Calculated properties

Within PBEsol, cleavage on the (10-11) plane of cobalt metal (Co) (P63/mmc) (fracture between adjacent planes of atoms initially 1.56 Å apart) is found to have a rigid-body separation energy E_sep at a crack opening of 0.15 Å of 0.176 J/m2, a rigid-body separation energy E_sep at a crack opening of 0.3 Å of 0.594 J/m2, a rigid-body separation energy E_sep at a crack opening of 0.45 Å of 1.135 J/m2, a rigid-body separation energy E_sep at a crack opening of 0.56 Å of 1.560 J/m2, a rigid-body separation energy E_sep at a crack opening of 0.6 Å of 1.716 J/m2 and a rigid-body separation energy E_sep at a crack opening of 0.8 Å of 2.468 J/m2.

Within r2SCAN, cleavage on the (100) plane of Ir3 Ta1 (Pm-3m) (AuCu₃-type structure, d = 1.95 Å at the cleavage plane, terminations Ir–Ta and Ir) is found to have a rigid-body separation energy E_sep at a crack opening of 1.4 Å of 5.479 J/m2, a rigid-body separation energy E_sep at a crack opening of 1.9 Å of 6.521 J/m2, a rigid-body separation energy E_sep at a crack opening of 2.6 Å of 7.131 J/m2, a rigid-body separation energy E_sep at a crack opening of 3.6 Å of 7.381 J/m2 and a rigid separation energy in the large-separation limit of 7.445 J/m2.

Within r2SCAN, cleavage through a sheet of W on Ti sites in the (100) plane of titanium mononitride (TiN) (Fm-3m) (2.79 W/nm² (1 per 4 in-plane primitive cells), charge-neutral cell, cleaved between planes 2.12 Å apart, Ti and N in the outermost layer of both faces) is found to have a rigid-body separation energy E_sep at a crack opening of 2.2 Å of 3.366 J/m2 and a rigid separation energy in the large-separation limit of 3.702 J/m2.

Within r2SCAN, cleavage on the (211) plane of CoSi2 (Fm-3m) (fluorite-type structure, cut between atomic planes 1.08 Å apart, with Co and Si outermost on both sides) is found to have a rigid-body separation energy E_sep at a crack opening of 0.15 Å of 0.149 J/m2, a rigid-body separation energy E_sep at a crack opening of 0.3 Å of 0.505 J/m2, a rigid-body separation energy E_sep at a crack opening of 0.45 Å of 0.959 J/m2, a rigid-body separation energy E_sep at a crack opening of 0.51 Å of 1.151 J/m2, a rigid-body separation energy E_sep at a crack opening of 0.6 Å of 1.438 J/m2 and a rigid-body separation energy E_sep at a crack opening of 0.8 Å of 2.042 J/m2.

Within r2SCAN, cleavage through a sheet of Ge on Si sites in the (111) plane of elemental silicon (Si) (Fd-3m) (3.9 Ge atoms/nm² (1 per 2 primitive surface cells), charge-neutral supercell, cleaved between atomic layers 2.36 Å apart) is found to have a rigid-body separation energy E_sep at a crack opening of 0.25 Å of 0.244 J/m2, a rigid-body separation energy E_sep at a crack opening of 0.45 Å of 0.627 J/m2, a rigid-body separation energy E_sep at a crack opening of 0.6 Å of 0.947 J/m2, a rigid-body separation energy E_sep at a crack opening of 0.65 Å of 1.055 J/m2, a rigid-body separation energy E_sep at a crack opening of 0.9 Å of 1.576 J/m2 and a rigid-body separation energy E_sep at a crack opening of 1.4 Å of 2.436 J/m2.

Cleavage on the (110) plane of cadmium(II) selenide (CdSe) (F-43m) (cadmium and selenium in the top layer of each fracture surface, split between planes spaced 2.17 Å apart) was studied in r2SCAN, where its rigid-body separation energy E_sep at a crack opening of 1.4 Å equals 0.903 J/m2, its rigid-body separation energy E_sep at a crack opening of 1.9 Å equals 1.072 J/m2, its rigid-body separation energy E_sep at a crack opening of 2.6 Å equals 1.182 J/m2, its rigid-body separation energy E_sep at a crack opening of 3.6 Å equals 1.232 J/m2 and its rigid separation energy in the large-separation limit equals 1.249 J/m2.

Within r2SCAN, cleavage on the (100) plane of ZnTe (F-43m) (cut between atomic planes 1.53 Å apart, with Zn outermost on one side and Te on the other) is found to have a rigid-body separation energy E_sep at a crack opening of 0.15 Å of 0.040 J/m2, a rigid-body separation energy E_sep at a crack opening of 0.3 Å of 0.148 J/m2, a rigid-body separation energy E_sep at a crack opening of 0.45 Å of 0.309 J/m2, a rigid-body separation energy E_sep at a crack opening of 0.6 Å of 0.508 J/m2, a rigid-body separation energy E_sep at a crack opening of 0.8 Å of 0.811 J/m2 and a rigid-body separation energy E_sep at a crack opening of 0.97 Å of 1.083 J/m2.

Cleavage through a sheet of Cr on Ir sites in the (111) plane of iridium (Ir) (Fm-3m) (3.91 Cr atoms/nm² (1 per 4 primitive surface cells), charge-neutral supercell, cleaved between atomic layers 2.22 Å apart) was studied in r2SCAN (remark: r2SCAN probably overstates the clean faces' magnetism), where its rigid-body separation energy E_sep at a crack opening of 0.25 Å equals 0.553 J/m2, its rigid-body separation energy E_sep at a crack opening of 0.45 Å equals 1.361 J/m2, its rigid-body separation energy E_sep at a crack opening of 0.65 Å equals 2.189 J/m2, its rigid-body separation energy E_sep at a crack opening of 0.9 Å equals 3.082 J/m2, its rigid-body separation energy E_sep at a crack opening of 1.4 Å equals 4.264 J/m2 and its rigid-body separation energy E_sep at a crack opening of 2.2 Å equals 5.023 J/m2.

Cleavage on the (0001) plane of SiC (P63mc) (6H polytype, cut between atomic planes 1.89 Å apart, with Si outermost on one side and C on the other) was studied in r2SCAN, where its rigid-body separation energy E_sep at a crack opening of 0.15 Å equals 0.294 J/m2, its rigid-body separation energy E_sep at a crack opening of 0.3 Å equals 0.961 J/m2, its rigid-body separation energy E_sep at a crack opening of 0.45 Å equals 1.783 J/m2, its rigid-body separation energy E_sep at a crack opening of 0.52 Å equals 2.184 J/m2, its rigid-body separation energy E_sep at a crack opening of 0.6 Å equals 2.642 J/m2 and its rigid-body separation energy E_sep at a crack opening of 0.8 Å equals 3.744 J/m2.

Cleavage through a sheet of Mn on Cu sites in the (100) plane of copper (Cu) (Fm-3m) (3.92 Mn atoms/nm² (1 per 4 primitive surface cells), charge-neutral supercell, cleaved between atomic layers 1.79 Å apart) was studied in r2SCAN, where its rigid-body separation energy E_sep at a crack opening of 0.25 Å equals 0.245 J/m2, its rigid-body separation energy E_sep at a crack opening of 0.45 Å equals 0.649 J/m2, its rigid-body separation energy E_sep at a crack opening of 0.58 Å equals 0.945 J/m2, its rigid-body separation energy E_sep at a crack opening of 0.65 Å equals 1.106 J/m2, its rigid-body separation energy E_sep at a crack opening of 0.9 Å equals 1.653 J/m2 and its rigid-body separation energy E_sep at a crack opening of 1.4 Å equals 2.480 J/m2.

Cleavage through a sheet of S on N sites in the (10-10) plane of aluminium nitride (AlN) (P63mc) (wurtzite phase, S areal density 1.62 nm⁻², i.e. 1 per 4 in-plane primitive cells, no net charge, cleavage between atomic layers separated by 1.79 Å, mixed Al/N termination on each side) was studied in r2SCAN, where its rigid-body separation energy E_sep at a crack opening of 0.25 Å equals 0.532 J/m2, its rigid-body separation energy E_sep at a crack opening of 0.45 Å equals 1.303 J/m2, its rigid-body separation energy E_sep at a crack opening of 0.65 Å equals 2.091 J/m2, its rigid-body separation energy E_sep at a crack opening of 0.9 Å equals 2.943 J/m2, its rigid-body separation energy E_sep at a crack opening of 1.4 Å equals 4.061 J/m2 and its rigid-body separation energy E_sep at a crack opening of 2.2 Å equals 4.752 J/m2.

Within r2SCAN, cleavage on the (110) plane of scandium mononitride (ScN) (Fm-3m) (scandium and nitrogen in the top layer of each fracture surface, split between planes spaced 1.59 Å apart) is found to have a rigid-body separation energy E_sep at a crack opening of 0.15 Å of 0.170 J/m2, a rigid-body separation energy E_sep at a crack opening of 0.3 Å of 0.594 J/m2, a rigid-body separation energy E_sep at a crack opening of 0.45 Å of 1.158 J/m2, a rigid-body separation energy E_sep at a crack opening of 0.6 Å of 1.781 J/m2, a rigid-body separation energy E_sep at a crack opening of 0.8 Å of 2.605 J/m2 and a rigid-body separation energy E_sep at a crack opening of 1.05 Å of 3.536 J/m2.

Within r2SCAN, cleavage on the (100) plane of Ru1 Ti1 (Pm-3m) (interlayer spacing 1.53 Å at the cut, Ti termination on one face and Ru on the other) (remark: r2SCAN probably overstates the clean faces' magnetism) is found to have a rigid-body separation energy E_sep at a crack opening of 0.15 Å of 0.178 J/m2, a rigid-body separation energy E_sep at a crack opening of 0.3 Å of 0.623 J/m2, a rigid-body separation energy E_sep at a crack opening of 0.45 Å of 1.214 J/m2, a rigid-body separation energy E_sep at a crack opening of 0.6 Å of 1.861 J/m2, a rigid-body separation energy E_sep at a crack opening of 0.8 Å of 2.717 J/m2 and a rigid-body separation energy E_sep at a crack opening of 1.05 Å of 3.645 J/m2.